Relaxed structures from a DFT study of Mn substituting for Al at the coincidence interface of RuAl(110) with N-terminated TiN(111)

They can include metastable forms and reference structures, such as a clean host or a free molecule. Learned potentials proposed many of the starting structures, and made any amorphous part.

A slab (Al77MnN84Ru78Ti63, net moment 0.5 μB), relaxed in r2SCAN with the first 68 atoms held:
303
Lattice="-2.9827 8.4365 0 -17.8964 -4.2182 0 0 0 32.23" pbc="T T F"
Ti -1.321 0.802 12.336
Ti -6.276 -0.769 12.412
Ti -9.238 -0.168 12.442
Ti -15.205 1.019 12.412
Ti -4.257 1.421 12.355
Ti -18.213 1.636 12.414
Ti -8.235 4.855 12.425
Ti -11.225 5.445 12.398
Ti -3.301 6.458 12.401
Ti -11.24 -2.417 12.469
Ti -17.233 -1.185 12.519
Ti -12.188 0.432 12.473
Ti -7.21 2.055 12.483
Ti -10.185 2.658 12.524
Ti -13.209 3.204 12.53
Ti -16.2 3.789 12.487
Ti -5.223 4.242 12.515
Ti -19.212 4.401 12.464
Ti -6.272 7.06 12.455
Ti -14.247 -1.791 12.582
Ti -2.273 3.633 12.556
N -3.921 3.05 13.396
N -17.866 3.3 13.392
N -6.909 3.782 13.394
N -1.998 5.39 13.387
N -2.969 8.17 13.4
N -2.942 0.342 13.499
N -0.981 2.365 13.473
N -14.887 2.618 13.476
N -9.933 4.431 13.505
N -4.916 5.973 13.455
N -12.853 -2.908 13.636
N -15.898 -2.361 13.563
N -10.828 -0.698 13.597
N -16.986 0.495 13.564
N -5.899 0.877 13.577
N -8.864 1.602 13.601
N -11.845 2.06 13.577
N -12.892 4.904 13.593
N -7.933 -1.406 13.687
N -13.88 -0.031 13.684
N -7.905 6.545 13.69
Ru -12.301 -0.96 15.003
Ru -15.267 -0.964 15.062
Ru -9.402 -0.799 15.101
Ru -6.415 -0.804 15.058
Al -1.974 1.276 15.077
Ru -9.4 3.31 15.141
Ru -12.399 3.364 15.148
Al -10.833 5.459 15.139
Al -16.813 -3.007 15.232
Ru -18.279 -0.886 15.155
Al -13.861 1.266 15.199
Al -10.934 1.277 15.225
Ru -6.46 3.392 15.242
Ru -6.472 7.604 15.171
Al -13.825 -3.034 15.338
Al -16.813 1.253 15.299
Al -7.927 1.266 15.298
Al -4.974 1.277 15.258
Ru -18.278 3.332 15.291
Ru -3.528 3.348 15.3
Ru -15.349 3.351 15.258
Al -13.794 5.417 15.286
Al -1.943 5.439 15.27
Al -7.901 5.463 15.307
Al -4.966 5.511 15.307
Ru -3.383 7.598 15.253
N -15.862 -2.291 6.54
N -7.932 -1.292 6.541
N -2.956 0.321 6.501
N -16.857 0.518 6.537
N -5.948 0.921 6.521
N -8.925 1.519 6.55
N -0.954 2.533 6.512
N -3.948 3.134 6.51
N -17.85 3.335 6.534
N -6.937 3.728 6.523
N -9.92 4.326 6.541
N -1.95 5.341 6.513
N -4.942 5.941 6.506
N -7.933 6.54 6.518
N -2.943 8.158 6.505
N -12.888 -2.898 6.559
N -10.907 -0.689 6.56
N -13.879 -0.087 6.559
N -11.898 2.117 6.563
N -14.872 2.725 6.558
N -12.898 4.931 6.558
Ti -2.617 2.022 7.248
Ti -4.607 7.643 7.236
Ti -14.542 -3.407 7.305
Ti -17.524 -2.799 7.264
Ti -9.581 -1.805 7.302
Ti -12.555 -1.201 7.317
Ti -15.535 -0.594 7.299
Ti -4.616 -0.192 7.252
Ti -18.522 0.012 7.269
Ti -7.596 0.407 7.294
Ti -10.57 1.007 7.322
Ti -13.548 1.609 7.317
Ti -16.531 2.217 7.289
Ti -5.604 2.622 7.269
Ti -19.515 2.822 7.255
Ti -8.588 3.219 7.293
Ti -11.57 3.818 7.309
Ti -14.55 4.423 7.317
Ti -3.614 4.832 7.263
Ti -6.6 5.428 7.265
Ti -9.584 6.028 7.278
N -17.191 -1.181 8.83
N -6.275 -0.77 8.815
N -9.256 -0.168 8.844
N -1.297 0.831 8.792
N -4.285 1.433 8.798
N -18.181 1.627 8.824
N -7.264 2.037 8.83
N -2.278 3.647 8.799
N -16.194 3.843 8.845
N -5.276 4.248 8.796
N -19.182 4.446 8.815
N -8.261 4.843 8.814
N -11.241 5.444 8.837
N -3.276 6.45 8.797
N -6.273 7.054 8.796
N -11.236 -2.387 8.858
N -14.208 -1.79 8.858
N -12.23 0.42 8.861
N -15.201 1.017 8.852
N -10.243 2.634 8.852
N -13.215 3.235 8.858
Ti -2.968 0.286 9.872
Ti -16.839 0.49 9.937
Ti -5.959 0.901 9.931
Ti -0.97 2.51 9.912
Ti -3.957 3.105 9.932
Ti -17.835 3.295 9.937
Ti -9.91 4.327 9.944
Ti -1.953 5.313 9.922
Ti -4.971 5.923 9.925
Ti -7.962 6.53 9.937
Ti -2.923 8.119 9.873
Ti -12.879 -2.907 9.996
Ti -15.857 -2.312 9.977
Ti -7.938 -1.312 9.962
Ti -10.869 -0.714 9.985
Ti -13.839 -0.125 9.979
Ti -8.911 1.514 9.996
Ti -11.892 2.108 9.993
Ti -14.867 2.703 9.97
Ti -6.926 3.719 9.95
Ti -12.897 4.931 9.97
N -17.523 -2.856 11.131
N -2.616 1.968 11.119
N -19.529 2.787 11.119
N -3.614 4.775 11.133
N -6.596 5.405 11.148
N -4.628 7.589 11.108
N -9.574 -1.838 11.206
N -12.56 -1.253 11.249
N -15.541 -0.675 11.231
N -4.615 -0.252 11.157
N -18.524 -0.066 11.171
N -7.584 0.371 11.21
N -10.566 0.978 11.226
N -13.549 1.544 11.21
N -16.536 2.159 11.172
N -5.601 2.583 11.156
N -8.591 3.196 11.189
N -11.568 3.767 11.205
N -14.531 4.357 11.218
N -17.51 4.993 11.196
N -9.571 6.003 11.164
Ru -15.32 1.201 17.25
Ru -12.371 1.202 17.227
Ru -0.472 1.228 17.234
Ru -9.419 5.466 17.227
Ru -15.367 -2.993 17.286
Al -16.83 -0.888 17.312
Al -13.864 -0.892 17.311
Al -10.89 -0.876 17.33
Al -7.874 -0.869 17.346
Al -4.925 -0.863 17.34
Ru -18.329 1.23 17.276
Ru -9.406 1.204 17.277
Ru -6.418 1.232 17.291
Ru -3.415 1.258 17.25
Al -13.822 3.341 17.317
Al -10.878 3.335 17.277
Al -7.936 3.34 17.342
Al -1.894 3.35 17.334
Ru -3.437 5.448 17.285
Ru -15.323 5.469 17.299
Ru -12.342 5.482 17.254
Ru -6.436 5.461 17.318
Al -4.967 7.564 17.326
Al -19.858 3.337 17.374
Al -16.818 3.34 17.388
Al -4.947 3.352 17.416
Al -16.868 -2.989 19.39
Al -13.863 -2.99 19.41
Ru -18.334 -0.877 19.415
Ru -15.356 -0.88 19.404
Ru -12.373 -0.878 19.414
Ru -9.39 -0.879 19.426
Ru -6.406 -0.872 19.425
Al -16.835 1.235 19.393
Al -13.853 1.23 19.397
Al -10.89 1.229 19.397
Al -7.91 1.23 19.415
Al -4.908 1.239 19.405
Al -1.935 1.236 19.39
Ru -18.344 3.345 19.434
Ru -15.333 3.342 19.423
Ru -12.362 3.338 19.394
Ru -9.404 3.339 19.403
Ru -6.431 3.336 19.448
Ru -3.416 3.341 19.439
Al -13.841 5.449 19.414
Al -4.924 5.447 19.419
Al -10.876 5.452 19.402
Al -7.924 5.451 19.404
Al -1.937 5.455 19.408
Ru -6.413 7.565 19.427
Ru -3.444 7.564 19.429
Ru -15.363 -2.986 21.521
Al -16.843 -0.875 21.522
Al -13.865 -0.878 21.517
Al -10.885 -0.883 21.522
Al -7.901 -0.878 21.529
Al -4.918 -0.871 21.534
Ru -18.34 1.231 21.518
Ru -15.354 1.239 21.521
Ru -12.368 1.237 21.526
Ru -9.395 1.228 21.526
Ru -6.411 1.234 21.535
Ru -3.423 1.237 21.53
Ru -0.444 1.233 21.527
Al -19.833 3.34 21.53
Al -16.849 3.339 21.517
Al -13.851 3.339 21.532
Al -10.878 3.342 21.517
Al -7.921 3.34 21.536
Al -4.919 3.343 21.532
Al -1.929 3.343 21.53
Ru -15.357 5.44 21.529
Ru -12.367 5.441 21.53
Ru -9.388 5.454 21.527
Ru -6.418 5.45 21.534
Ru -3.429 5.451 21.534
Al -4.922 7.56 21.537
Al -16.842 -2.992 23.634
Al -13.877 -2.984 23.613
Ru -18.338 -0.885 23.621
Ru -15.356 -0.875 23.619
Ru -12.376 -0.879 23.622
Ru -9.392 -0.881 23.626
Ru -6.409 -0.867 23.628
Al -16.859 1.225 23.604
Al -13.862 1.228 23.611
Al -10.874 1.228 23.619
Al -7.91 1.238 23.638
Al -4.917 1.238 23.635
Al -1.934 1.228 23.635
Ru -18.326 3.337 23.627
Ru -9.407 3.343 23.634
Ru -6.417 3.344 23.626
Ru -3.424 3.344 23.625
Al -1.926 5.449 23.632
Al -13.866 5.454 23.613
Al -10.868 5.458 23.615
Al -7.909 5.452 23.642
Al -4.921 5.451 23.639
Ru -6.412 7.561 23.628
Ru -3.421 7.557 23.625
Ru -15.348 3.339 23.666
Ru -12.38 3.344 23.67
Ru -15.338 -2.992 25.728
Al -16.853 -0.911 25.706
Al -13.876 -0.865 25.706
Al -10.877 -0.889 25.708
Al -4.923 -0.879 25.714
Al -7.895 -0.843 25.712
Ru -18.309 1.228 25.724
Ru -15.373 1.226 25.692
Ru -12.371 1.222 25.7
Ru -9.413 1.235 25.735
Ru -6.405 1.244 25.731
Ru -3.425 1.232 25.729
Ru -0.444 1.22 25.73
Al -19.82 3.335 25.711
Al -16.841 3.346 25.741
Mn -13.866 3.342 25.744
Al -10.892 3.337 25.748
Al -7.912 3.345 25.716
Al -4.916 3.347 25.708
Al -1.926 3.341 25.709
Ru -6.415 5.447 25.733
Ru -3.418 5.448 25.728
Ru -15.362 5.458 25.696
Ru -12.36 5.459 25.698
Ru -9.421 5.455 25.734
Al -4.918 7.551 25.709

A slab (Al77MnN84Ru78Ti63, net moment 1.3 μB), relaxed in r2SCAN with the first 68 atoms held:
303
Lattice="-2.9827 8.4365 0 -17.8964 -4.2182 0 0 0 32.23" pbc="T T F"
Ti -1.321 0.802 12.336
Ti -6.276 -0.769 12.412
Ti -9.238 -0.168 12.442
Ti -15.205 1.019 12.412
Ti -4.257 1.421 12.355
Ti -18.213 1.636 12.414
Ti -8.235 4.855 12.425
Ti -11.225 5.445 12.398
Ti -3.301 6.458 12.401
Ti -11.24 -2.417 12.469
Ti -17.233 -1.185 12.519
Ti -12.188 0.432 12.473
Ti -7.21 2.055 12.483
Ti -10.185 2.658 12.524
Ti -13.209 3.204 12.53
Ti -16.2 3.789 12.487
Ti -5.223 4.242 12.515
Ti -19.212 4.401 12.464
Ti -6.272 7.06 12.455
Ti -14.247 -1.791 12.582
Ti -2.273 3.633 12.556
N -3.921 3.05 13.396
N -17.866 3.3 13.392
N -6.909 3.782 13.394
N -1.998 5.39 13.387
N -2.969 8.17 13.4
N -2.942 0.342 13.499
N -0.981 2.365 13.473
N -14.887 2.618 13.476
N -9.933 4.431 13.505
N -4.916 5.973 13.455
N -12.853 -2.908 13.636
N -15.898 -2.361 13.563
N -10.828 -0.698 13.597
N -16.986 0.495 13.564
N -5.899 0.877 13.577
N -8.864 1.602 13.601
N -11.845 2.06 13.577
N -12.892 4.904 13.593
N -7.933 -1.406 13.687
N -13.88 -0.031 13.684
N -7.905 6.545 13.69
Ru -12.301 -0.96 15.003
Ru -15.267 -0.964 15.062
Ru -9.402 -0.799 15.101
Ru -6.415 -0.804 15.058
Al -1.974 1.276 15.077
Ru -9.4 3.31 15.141
Ru -12.399 3.364 15.148
Al -10.833 5.459 15.139
Al -16.813 -3.007 15.232
Ru -18.279 -0.886 15.155
Al -13.861 1.266 15.199
Al -10.934 1.277 15.225
Ru -6.46 3.392 15.242
Ru -6.472 7.604 15.171
Al -13.825 -3.034 15.338
Al -16.813 1.253 15.299
Al -7.927 1.266 15.298
Al -4.974 1.277 15.258
Ru -18.278 3.332 15.291
Ru -3.528 3.348 15.3
Ru -15.349 3.351 15.258
Al -13.794 5.417 15.286
Al -1.943 5.439 15.27
Al -7.901 5.463 15.307
Al -4.966 5.511 15.307
Ru -3.383 7.598 15.253
Mn -13.214 3.254 5.346
N -15.855 -2.298 6.534
N -7.949 -1.305 6.53
N -10.907 -0.693 6.542
N -2.956 0.318 6.498
N -16.839 0.526 6.525
N -5.959 0.914 6.519
N -8.946 1.516 6.537
N -11.963 2.162 6.501
N -0.948 2.533 6.508
N -14.787 2.737 6.499
N -3.949 3.13 6.507
N -17.828 3.325 6.524
N -6.943 3.724 6.521
N -12.906 4.86 6.506
N -1.943 5.338 6.508
N -4.942 5.936 6.504
N -7.938 6.537 6.515
N -2.936 8.15 6.503
N -12.87 -2.914 6.577
N -13.871 -0.084 6.581
N -9.935 4.319 6.564
Ti -4.605 7.64 7.241
Ti -14.555 -3.414 7.324
Ti -17.528 -2.806 7.269
Ti -9.579 -1.81 7.301
Ti -12.549 -1.207 7.348
Ti -15.549 -0.611 7.319
Ti -4.613 -0.19 7.256
Ti -18.519 0.011 7.274
Ti -7.601 0.403 7.299
Ti -10.573 1.006 7.305
Ti -2.614 2.02 7.251
Ti -16.52 2.213 7.279
Ti -5.601 2.617 7.273
Ti -19.511 2.815 7.259
Ti -8.572 3.213 7.312
Ti -3.612 4.828 7.267
Ti -6.596 5.427 7.271
Ti -9.574 6.04 7.296
Ti -13.562 1.53 7.472
Ti -11.496 3.832 7.453
Ti -14.601 4.459 7.455
N -11.232 -2.391 8.831
N -17.18 -1.18 8.813
N -6.284 -0.775 8.799
N -9.27 -0.172 8.808
N -12.234 0.427 8.835
N -1.292 0.831 8.782
N -15.191 1.026 8.832
N -4.288 1.432 8.787
N -18.164 1.629 8.802
N -7.276 2.035 8.813
N -10.265 2.634 8.828
N -2.271 3.647 8.787
N -16.174 3.833 8.821
N -5.276 4.247 8.786
N -19.17 4.442 8.8
N -8.264 4.842 8.809
N -11.256 5.445 8.819
N -3.27 6.45 8.786
N -6.273 7.053 8.786
N -14.207 -1.796 8.852
N -13.213 3.231 8.891
Ti -2.967 0.283 9.876
Ti -16.832 0.491 9.947
Ti -5.961 0.897 9.935
Ti -0.97 2.509 9.915
Ti -3.953 3.104 9.933
Ti -17.827 3.291 9.942
Ti -1.942 5.313 9.924
Ti -4.965 5.923 9.927
Ti -7.957 6.532 9.942
Ti -2.919 8.117 9.876
Ti -12.89 -2.901 10.028
Ti -15.859 -2.313 9.981
Ti -7.942 -1.317 9.966
Ti -10.882 -0.72 9.994
Ti -13.853 -0.146 10.02
Ti -8.921 1.505 9.992
Ti -11.9 2.103 10.026
Ti -14.866 2.701 10.007
Ti -6.921 3.719 9.952
Ti -9.892 4.333 9.977
Ti -12.899 4.927 10.009
N -17.522 -2.857 11.128
N -2.614 1.969 11.116
N -19.526 2.786 11.116
N -3.612 4.774 11.128
N -6.594 5.404 11.146
N -4.625 7.589 11.105
N -9.574 -1.834 11.211
N -15.541 -0.678 11.234
N -4.615 -0.251 11.155
N -18.525 -0.066 11.166
N -7.588 0.373 11.205
N -10.563 0.978 11.227
N -13.547 1.541 11.224
N -16.54 2.156 11.178
N -5.603 2.581 11.152
N -8.59 3.193 11.186
N -11.565 3.767 11.214
N -14.533 4.358 11.231
N -17.511 4.99 11.198
N -9.571 6.005 11.168
N -12.558 -1.255 11.259
Ru -15.321 1.203 17.247
Ru -12.371 1.203 17.224
Ru -0.472 1.228 17.236
Ru -12.34 5.484 17.25
Ru -9.418 5.467 17.226
Ru -15.368 -2.993 17.284
Al -16.83 -0.887 17.312
Al -13.864 -0.891 17.313
Al -10.89 -0.876 17.332
Al -7.872 -0.867 17.347
Al -4.925 -0.862 17.34
Ru -18.33 1.232 17.275
Ru -9.405 1.205 17.275
Ru -6.417 1.233 17.292
Ru -3.415 1.259 17.251
Al -13.821 3.343 17.321
Al -10.878 3.335 17.277
Al -7.938 3.34 17.347
Al -1.894 3.35 17.333
Ru -3.437 5.449 17.286
Ru -15.322 5.47 17.295
Ru -6.436 5.462 17.319
Al -4.966 7.564 17.328
Al -19.857 3.338 17.379
Al -16.818 3.341 17.389
Al -4.947 3.353 17.417
Al -16.867 -2.986 19.391
Al -13.868 -2.985 19.398
Ru -18.337 -0.877 19.417
Ru -15.359 -0.875 19.403
Ru -12.373 -0.875 19.413
Ru -9.386 -0.88 19.426
Ru -6.402 -0.868 19.427
Al -16.842 1.236 19.384
Al -13.852 1.234 19.39
Al -10.884 1.228 19.386
Al -7.91 1.232 19.416
Al -4.905 1.243 19.409
Al -1.937 1.237 19.393
Ru -18.338 3.348 19.445
Ru -15.337 3.343 19.427
Ru -12.357 3.341 19.397
Ru -9.41 3.341 19.412
Ru -3.414 3.344 19.441
Al -13.842 5.449 19.407
Al -4.924 5.449 19.422
Al -10.869 5.455 19.393
Al -7.924 5.451 19.407
Al -1.936 5.458 19.41
Ru -6.414 7.566 19.429
Ru -3.444 7.566 19.431
Ru -6.43 3.338 19.45
Ru -15.361 -2.986 21.52
Al -16.846 -0.876 21.525
Al -13.87 -0.873 21.509
Al -10.88 -0.882 21.514
Al -7.898 -0.873 21.532
Al -4.918 -0.871 21.54
Ru -18.336 1.236 21.52
Ru -15.372 1.247 21.501
Ru -12.352 1.243 21.504
Ru -9.395 1.232 21.526
Ru -6.407 1.236 21.538
Ru -3.423 1.239 21.538
Ru -0.448 1.236 21.53
Al -19.832 3.344 21.533
Al -13.85 3.341 21.535
Al -7.922 3.342 21.539
Al -4.917 3.345 21.532
Al -1.928 3.348 21.536
Ru -15.371 5.439 21.507
Ru -12.349 5.437 21.51
Ru -9.391 5.455 21.529
Ru -6.417 5.452 21.538
Ru -3.428 5.454 21.538
Al -4.923 7.562 21.537
Al -16.828 3.344 21.559
Al -10.896 3.342 21.56
Al -13.859 1.191 23.477
Al -13.869 5.495 23.481
Al -16.837 -2.987 23.631
Al -13.888 -2.983 23.611
Ru -18.334 -0.883 23.629
Ru -15.353 -0.868 23.625
Ru -12.375 -0.876 23.62
Ru -9.395 -0.883 23.631
Ru -6.412 -0.863 23.636
Al -16.869 1.225 23.611
Al -10.862 1.234 23.618
Al -7.915 1.239 23.636
Al -4.92 1.24 23.649
Al -1.93 1.232 23.649
Ru -18.325 3.339 23.632
Ru -9.408 3.347 23.639
Ru -6.417 3.345 23.622
Ru -3.427 3.345 23.628
Al -10.857 5.462 23.622
Al -7.909 5.456 23.648
Al -4.921 5.454 23.644
Al -1.925 5.45 23.639
Ru -6.409 7.565 23.63
Ru -3.421 7.561 23.621
Ru -15.304 3.337 23.802
Ru -12.425 3.351 23.807
Ru -15.208 1.334 25.603
Ru -12.526 1.347 25.609
Ru -15.206 5.338 25.607
Ru -12.524 5.36 25.61
Ru -18.303 -2.959 25.732
Ru -15.367 -2.99 25.737
Al -13.824 -0.975 25.677
Al -7.952 -0.925 25.711
Al -4.915 -0.866 25.72
Al -16.795 -0.821 25.705
Al -10.928 -0.774 25.679
Ru -18.331 1.223 25.736
Ru -9.385 1.24 25.745
Ru -6.442 1.21 25.732
Ru -3.425 1.235 25.737
Al -19.843 3.327 25.702
Al -4.938 3.327 25.708
Al -1.933 3.335 25.715
Al -7.889 3.359 25.706
Ru -3.429 5.437 25.731
Ru -9.398 5.466 25.747
Ru -6.404 5.465 25.736
Al -4.895 7.578 25.709
Al -16.935 3.337 25.792
Al -10.798 3.352 25.798

A slab (Al77MnN84Ru78Ti63, net moment 10.8 μB), relaxed in r2SCAN with the first 68 atoms held:
303
Lattice="-2.9827 8.4365 0 -17.8964 -4.2182 0 0 0 32.23" pbc="T T F"
Ti -1.321 0.802 12.336
Ti -6.276 -0.769 12.412
Ti -9.238 -0.168 12.442
Ti -15.205 1.019 12.412
Ti -4.257 1.421 12.355
Ti -18.213 1.636 12.414
Ti -8.235 4.855 12.425
Ti -11.225 5.445 12.398
Ti -3.301 6.458 12.401
Ti -11.24 -2.417 12.469
Ti -17.233 -1.185 12.519
Ti -12.188 0.432 12.473
Ti -7.21 2.055 12.483
Ti -10.185 2.658 12.524
Ti -13.209 3.204 12.53
Ti -16.2 3.789 12.487
Ti -5.223 4.242 12.515
Ti -19.212 4.401 12.464
Ti -6.272 7.06 12.455
Ti -14.247 -1.791 12.582
Ti -2.273 3.633 12.556
N -3.921 3.05 13.396
N -17.866 3.3 13.392
N -6.909 3.782 13.394
N -1.998 5.39 13.387
N -2.969 8.17 13.4
N -2.942 0.342 13.499
N -0.981 2.365 13.473
N -14.887 2.618 13.476
N -9.933 4.431 13.505
N -4.916 5.973 13.455
N -12.853 -2.908 13.636
N -15.898 -2.361 13.563
N -10.828 -0.698 13.597
N -16.986 0.495 13.564
N -5.899 0.877 13.577
N -8.864 1.602 13.601
N -11.845 2.06 13.577
N -12.892 4.904 13.593
N -7.933 -1.406 13.687
N -13.88 -0.031 13.684
N -7.905 6.545 13.69
Ru -12.301 -0.96 15.003
Ru -15.267 -0.964 15.062
Ru -9.402 -0.799 15.101
Ru -6.415 -0.804 15.058
Al -1.974 1.276 15.077
Ru -9.4 3.31 15.141
Ru -12.399 3.364 15.148
Al -10.833 5.459 15.139
Al -16.813 -3.007 15.232
Ru -18.279 -0.886 15.155
Al -13.861 1.266 15.199
Al -10.934 1.277 15.225
Ru -6.46 3.392 15.242
Ru -6.472 7.604 15.171
Al -13.825 -3.034 15.338
Al -16.813 1.253 15.299
Al -7.927 1.266 15.298
Al -4.974 1.277 15.258
Ru -18.278 3.332 15.291
Ru -3.528 3.348 15.3
Ru -15.349 3.351 15.258
Al -13.794 5.417 15.286
Al -1.943 5.439 15.27
Al -7.901 5.463 15.307
Al -4.966 5.511 15.307
Ru -3.383 7.598 15.253
Mn -13.214 3.254 5.346
N -15.855 -2.298 6.534
N -7.949 -1.305 6.53
N -10.907 -0.693 6.542
N -2.956 0.318 6.498
N -16.839 0.526 6.525
N -5.959 0.914 6.519
N -8.946 1.516 6.537
N -11.963 2.162 6.501
N -0.948 2.533 6.508
N -14.787 2.737 6.499
N -3.949 3.13 6.507
N -17.828 3.325 6.524
N -6.943 3.724 6.521
N -12.906 4.86 6.506
N -1.943 5.338 6.508
N -4.942 5.936 6.504
N -7.938 6.537 6.515
N -2.936 8.15 6.503
N -12.87 -2.914 6.577
N -13.871 -0.084 6.581
N -9.935 4.319 6.564
Ti -4.605 7.64 7.241
Ti -14.555 -3.414 7.324
Ti -17.528 -2.806 7.269
Ti -9.579 -1.81 7.301
Ti -12.549 -1.207 7.348
Ti -15.549 -0.611 7.319
Ti -4.613 -0.19 7.256
Ti -18.519 0.011 7.274
Ti -7.601 0.403 7.299
Ti -10.573 1.006 7.305
Ti -2.614 2.02 7.251
Ti -16.52 2.213 7.279
Ti -5.601 2.617 7.273
Ti -19.511 2.815 7.259
Ti -8.572 3.213 7.312
Ti -3.612 4.828 7.267
Ti -6.596 5.427 7.271
Ti -9.574 6.04 7.296
Ti -13.562 1.53 7.472
Ti -11.496 3.832 7.453
Ti -14.601 4.459 7.455
N -11.232 -2.391 8.831
N -17.18 -1.18 8.813
N -6.284 -0.775 8.799
N -9.27 -0.172 8.808
N -12.234 0.427 8.835
N -1.292 0.831 8.782
N -15.191 1.026 8.832
N -4.288 1.432 8.787
N -18.164 1.629 8.802
N -7.276 2.035 8.813
N -10.265 2.634 8.828
N -2.271 3.647 8.787
N -16.174 3.833 8.821
N -5.276 4.247 8.786
N -19.17 4.442 8.8
N -8.264 4.842 8.809
N -11.256 5.445 8.819
N -3.27 6.45 8.786
N -6.273 7.053 8.786
N -14.207 -1.796 8.852
N -13.213 3.231 8.891
Ti -2.967 0.283 9.876
Ti -16.832 0.491 9.947
Ti -5.961 0.897 9.935
Ti -0.97 2.509 9.915
Ti -3.953 3.104 9.933
Ti -17.827 3.291 9.942
Ti -1.942 5.313 9.924
Ti -4.965 5.923 9.927
Ti -7.957 6.532 9.942
Ti -2.919 8.117 9.876
Ti -12.89 -2.901 10.028
Ti -15.859 -2.313 9.981
Ti -7.942 -1.317 9.966
Ti -10.882 -0.72 9.994
Ti -13.853 -0.146 10.02
Ti -8.921 1.505 9.992
Ti -11.9 2.103 10.026
Ti -14.866 2.701 10.007
Ti -6.921 3.719 9.952
Ti -9.892 4.333 9.977
Ti -12.899 4.927 10.009
N -17.522 -2.857 11.128
N -2.614 1.969 11.116
N -19.526 2.786 11.116
N -3.612 4.774 11.128
N -6.594 5.404 11.146
N -4.625 7.589 11.105
N -9.574 -1.834 11.211
N -15.541 -0.678 11.234
N -4.615 -0.251 11.155
N -18.525 -0.066 11.166
N -7.588 0.373 11.205
N -10.563 0.978 11.227
N -13.547 1.541 11.224
N -16.54 2.156 11.178
N -5.603 2.581 11.152
N -8.59 3.193 11.186
N -11.565 3.767 11.214
N -14.533 4.358 11.231
N -17.511 4.99 11.198
N -9.571 6.005 11.168
N -12.558 -1.255 11.259
Ru -15.321 1.203 17.247
Ru -12.371 1.203 17.224
Ru -0.472 1.228 17.236
Ru -12.34 5.484 17.25
Ru -9.418 5.467 17.226
Ru -15.368 -2.993 17.284
Al -16.83 -0.887 17.312
Al -13.864 -0.891 17.313
Al -10.89 -0.876 17.332
Al -7.872 -0.867 17.347
Al -4.925 -0.862 17.34
Ru -18.33 1.232 17.275
Ru -9.405 1.205 17.275
Ru -6.417 1.233 17.292
Ru -3.415 1.259 17.251
Al -13.821 3.343 17.321
Al -10.878 3.335 17.277
Al -7.938 3.34 17.347
Al -1.894 3.35 17.333
Ru -3.437 5.449 17.286
Ru -15.322 5.47 17.295
Ru -6.436 5.462 17.319
Al -4.966 7.564 17.328
Al -19.857 3.338 17.379
Al -16.818 3.341 17.389
Al -4.947 3.353 17.417
Al -16.867 -2.986 19.391
Al -13.868 -2.985 19.398
Ru -18.337 -0.877 19.417
Ru -15.359 -0.875 19.403
Ru -12.373 -0.875 19.413
Ru -9.386 -0.88 19.426
Ru -6.402 -0.868 19.427
Al -16.842 1.236 19.384
Al -13.852 1.234 19.39
Al -10.884 1.228 19.386
Al -7.91 1.232 19.416
Al -4.905 1.243 19.409
Al -1.937 1.237 19.393
Ru -18.338 3.348 19.445
Ru -15.337 3.343 19.427
Ru -12.357 3.341 19.397
Ru -9.41 3.341 19.412
Ru -3.414 3.344 19.441
Al -13.842 5.449 19.407
Al -4.924 5.449 19.422
Al -10.869 5.455 19.393
Al -7.924 5.451 19.407
Al -1.936 5.458 19.41
Ru -6.414 7.566 19.429
Ru -3.444 7.566 19.431
Ru -6.43 3.338 19.45
Ru -15.361 -2.986 21.52
Al -16.846 -0.876 21.525
Al -13.87 -0.873 21.509
Al -10.88 -0.882 21.514
Al -7.898 -0.873 21.532
Al -4.918 -0.871 21.54
Ru -18.336 1.236 21.52
Ru -15.372 1.247 21.501
Ru -12.352 1.243 21.504
Ru -9.395 1.232 21.526
Ru -6.407 1.236 21.538
Ru -3.423 1.239 21.538
Ru -0.448 1.236 21.53
Al -19.832 3.344 21.533
Al -13.85 3.341 21.535
Al -7.922 3.342 21.539
Al -4.917 3.345 21.532
Al -1.928 3.348 21.536
Ru -15.371 5.439 21.507
Ru -12.349 5.437 21.51
Ru -9.391 5.455 21.529
Ru -6.417 5.452 21.538
Ru -3.428 5.454 21.538
Al -4.923 7.562 21.537
Al -16.828 3.344 21.559
Al -10.896 3.342 21.56
Al -13.859 1.191 23.477
Al -13.869 5.495 23.481
Al -16.837 -2.987 23.631
Al -13.888 -2.983 23.611
Ru -18.334 -0.883 23.629
Ru -15.353 -0.868 23.625
Ru -12.375 -0.876 23.62
Ru -9.395 -0.883 23.631
Ru -6.412 -0.863 23.636
Al -16.869 1.225 23.611
Al -10.862 1.234 23.618
Al -7.915 1.239 23.636
Al -4.92 1.24 23.649
Al -1.93 1.232 23.649
Ru -18.325 3.339 23.632
Ru -9.408 3.347 23.639
Ru -6.417 3.345 23.622
Ru -3.427 3.345 23.628
Al -10.857 5.462 23.622
Al -7.909 5.456 23.648
Al -4.921 5.454 23.644
Al -1.925 5.45 23.639
Ru -6.409 7.565 23.63
Ru -3.421 7.561 23.621
Ru -15.304 3.337 23.802
Ru -12.425 3.351 23.807
Ru -15.208 1.334 25.603
Ru -12.526 1.347 25.609
Ru -15.206 5.338 25.607
Ru -12.524 5.36 25.61
Ru -18.303 -2.959 25.732
Ru -15.367 -2.99 25.737
Al -13.824 -0.975 25.677
Al -7.952 -0.925 25.711
Al -4.915 -0.866 25.72
Al -16.795 -0.821 25.705
Al -10.928 -0.774 25.679
Ru -18.331 1.223 25.736
Ru -9.385 1.24 25.745
Ru -6.442 1.21 25.732
Ru -3.425 1.235 25.737
Al -19.843 3.327 25.702
Al -4.938 3.327 25.708
Al -1.933 3.335 25.715
Al -7.889 3.359 25.706
Ru -3.429 5.437 25.731
Ru -9.398 5.466 25.747
Ru -6.404 5.465 25.736
Al -4.895 7.578 25.709
Al -16.935 3.337 25.792
Al -10.798 3.352 25.798
